DFT results

crystal  symmetry  method  remark  result
BiTi$_2$Hf  P4/mmm  r2SCAN  -  ⟨V$_{Bader}$⟩(Hf) 21.4 Å3; ⟨V$_{Bader}$⟩(Ti) 15.4 Å3; ⟨V$_{Bader}$⟩(Bi) 28.8 Å3
BaMg2GeSi  I4mm  r2SCAN  metallic, and in good metals electrons carry most of the heat  bulk-to-shear modulus ratio 1.19; longitudinal acoustic velocity 5.23 km s⁻¹; transverse speed of sound 3.30 km s⁻¹; mean sound velocity v$_m$ 3.63 km s⁻¹; θ$_{Debye}$ 373 K; amorphous limit of the lattice thermal conductivity 0.79 W/m·K